DFT results

LAK on r2SCAN geometries predicts that an In atom (neighbours O at 2.10, 2.11, 2.24 and 2.42 Å; nearest metal Zn at 2.99 Å; 2.18 Å from the defect) with the most spin in its sphere at an O vacancy (charge +1; the missing O was bonded to 2 In, 1 Ga and 1 Zn; nearest metals Zn at 2.2 Å, In at 2.2 Å, In at 2.4 Å, Ga at 2.8 Å and Zn at 3.2 Å) in amorphous InGaZnO4 (a-InGaZnO4) (remark: not checked against measurements; a learned potential made the glass; it may ionize in a larger cell; the isotropic part lacks core polarization; this form is never the stable one in HSE06) has an isotropic ¹¹⁵In hyperfine coupling of 3212 MHz, a principal ¹¹⁵In hyperfine value (smallest in size) of 3145 MHz, a principal ¹¹⁵In hyperfine value (middle in size) of 3149 MHz and a principal ¹¹⁵In hyperfine value (largest in size) of 3342 MHz.